Formula & Symmetry & System & Functional & Result \\
\hline
RbLa2Te3 & P63/mmc & - & r2SCAN+rVV10 & net magnetic moment 0.0 μB/atom \\
B2AsP & P-4m2 & - & r2SCAN+rVV10 & shear modulus 154 GPa; Young's modulus 349 GPa \\
GaPd2Ta & #225 & (221) surface plane & r2SCAN meta-GGA & work function 4.7 eV \\
As4SbSiTe3 & #147 & - & DD-r2SCANH with spin-orbit coupling & calculated band gap 1.2 eV \\